Simulation summary

With DD-RSH-CAM, we obtain for rhombohedral Ba₂AuP (R3m) a computed widest gap near the Fermi level of 1.446 eV and a computed gap between filled and empty levels of 1.446 eV.